Simulation summary

clean W(110) surface, surface W atom (bonded to H and 10 W; level with the adsorbate-free surface's top heavy atom; one of 2 alike) beside the adsorbed product of the step N2H4 → NHNH2* + H* (N2H4 dissociates at a bond to H), surface concentration Γ = 0.88 nm⁻²; r2SCAN+rVV10 (remark: the product may have lower forms); bond length d(W-H): 2.04 Å; shortest W–W bond length: 2.68 Å; longest W-W bond distance: 3.15 Å